Q: What does r²SCAN give for Ru₂Si (C2/m)?
A: The heat of formation is -0.4 eV per atom.

Task: estimate the vdW-DF-cx result for sodium replacing calcium (NaCa) in Ca₂PtAu (Fm3̄m) (1 in 16).
Answer: density of states within about 0.4 eV of the Fermi energy 0.420 states/eV per atom

Task: estimate the GGA-PBEsol result for the (100) surface of Ta₃V₂C₅ (C2/m) (13.3 Å film).
Answer: E_surf 3.6 J/m2

Task: estimate the r²SCAN result for HfZrTi6N8 (Fmmm).
Answer: calculated density 6.824 g/cm³, average nearest-neighbor distance 2.126 Å, a-axis length 6.132 Å, lattice parameter b 8.669 Å, lattice parameter c 12.25 Å and Hf–neighbour distance averaged over the 6 closest atoms 2.177 Å

Q: What does LDA give for Hg substituting for Al in Ti2AgAl3 (R-3m) (1 in 12) (remark: doubtful: it includes the strain energy of another functional's geometry)?
A: The substitution energy E_sub is 0.9 eV.

Task: estimate the r²SCAN result for manganese replacing titanium (MnTi) (site 2 of 2) in La₄Ti₃O₁₂ (R3̄) (1 in 6).
Answer: substitution energy E_sub 4.1 eV

Task: estimate the HSE06 result for the (110) surface of Pt₂Ni₃Al₅ (P2/m) (10.9 Å film).
Answer: E_vac − EF 4.6 eV

Q: What does MACE-MPA-0 (machine-learned potential) give for Ba3Cu2O5 (Immm)?
A: The frequency of the lowest Γ-point optical mode (negative values denote imaginary frequencies) is 68.92 cm^-1.

Task: estimate the r²SCAN result for HfTa₅C₆ (C2/m).
Answer: a-axis length 5.494 Å, lattice parameter b 9.522 Å and lattice parameter c 5.495 Å

Task: estimate the r2SCAN+D3(BJ) result for TaMo₃Se₄S₂Te₂ (Cm).
Answer: density of states within about 0.4 eV of the Fermi energy 0.324 states/eV per atom and ΔH_mix relative to TaMo₃Se₆Te₂ (Cm) and TaMo₃S₆Te₂ (Cm) -0.005 meV/atom

Q: What does r²SCAN give for Zr₂RuSi₂ (Immm)?
A: The a-axis length is 3.834 Å, the lattice parameter b is 5.284 Å, the lattice parameter c is 8.255 Å, the calculated density is 6.746 g/cm³, the average nearest-neighbor distance is 2.563 Å and the Ru–neighbour distance averaged over the 4 closest atoms is 2.395 Å.

Q: What does HSE06 give for the (112̄0) surface of CsZnInCl₆ (P312) (9.7 Å film)?
A: The theoretical minimum direct energy gap is 4.922 eV.

Task: estimate the optB88-vdW result for tungsten replacing titanium (WTi) in D022 TiAl₃ (1 in 9).
Answer: density of states within about 0.4 eV of the Fermi energy 0.409 states/eV per atom

Q: What does r²SCAN give for a neutral Ge vacancy in Sc2GeN (R-3m) (28-atom cell)?
A: The mean outward NN displacement Δr around the defect is -0.058 Å and the max. displacement of host atoms is 0.159 Å.

Q: What does GGA-PBEsol give for the (100) surface of ZnSiO₃ (Pnma) (9.8 Å film)?
A: The electron affinity χ is 3.8 eV.

Q: What does HSE06 give for the (112̄0) surface of Sn₂GeSe₃ (P3m1) (4.1 Å film)?
A: The E_surf is 0.1 J/m2.

Q: What does SevenNet-l3i5 (machine-learned potential) give for Sc₂ZrZn (P4/mmm) (remark: without LO-TO splitting)?
A: The highest optical phonon frequency at Γ is 170 cm^-1.

Q: What does r²SCAN give for gold replacing molybdenum (AuMo) in TaMoN (P4/nmm) (1 in 8)?
A: The density of states within about 0.4 eV of the Fermi energy is 0.352 states/eV per atom.

Q: What does v2-sregTM give for Ti₂TaMoCo₈ (Pmm2)?
A: The density of states within about 0.4 eV of the Fermi energy is 1.411 states/eV per atom, the electron spin polarization in an energy window around EF is -19.47 % and the maximum site-projected spin moment is 0.650 μ_B.

Q: What does HSE12s give for the (100) surface of Zr5In (Cmmm) (4.4 Å film) (remark: doubtful: it includes the strain energy of another functional's geometry)?
A: The E_surf is 1.5 J/m2.

Task: estimate the mBEEF result for a neutral aluminum antisite on the nickel site (AlNi) (site 2 of 3) in Sr₂Ni₄AlGe₃ (P4̄m2) (30-atom cell).
Answer: density of states within about 0.4 eV of the Fermi energy 0.596 states/eV per atom

Q: What does r²SCAN give for a neutral gallium antisite on the germanium site (GaGe) in Sr₄Ga₃Ge (Pmm2) (32-atom cell)?
A: The max. displacement of host atoms is 0.046 Å.

Task: estimate the BEEF-vdW result for Sc2BiTe (R-3m).
Answer: θD from elastic constants 240.0 K

Q: What does LDA give for MnNi₆Ga (P6̄m2)?
A: The net spin moment is 0.6 Bohr magnetons per atom.